Simulation summary

HSE06 gives AlAuNb (P63/mmc, no. 194) an energy of formation of -0.3 eV per atom.

MS-B86bl gives Sc3As2Se (P-3m1) an energy of formation of -1.5 eV per atom.

MACE-MPA-0 (machine-learned potential) gives MnRuIrMgC (Pmmm, no. 47) (remark: not the ground state) an energy of formation of -0.1 eV per atom.

HSE06 gives IrCa6O (P-31m, no. 162) an energy of formation of -0.7 eV per atom.

r2SCAN gives MgHgSeTe (Pmn21, no. 31) an energy of formation of -0.8 eV per atom.

BEEF-vdW gives Fe2S3N (C2/m, no. 12) (C2/m order with 0% unlike pairs) (remark: doubtful: it includes the strain energy of another functional's geometry) an energy of formation of -0.1 eV per atom.

r2SCAN predicts that Al6N2P3As (Cm, no. 8) has an energy of formation of -0.8 eV per atom.

HSE06 predicts that AgPd2Mg (Fm-3m, no. 225) has an energy of formation of -0.6 eV per atom.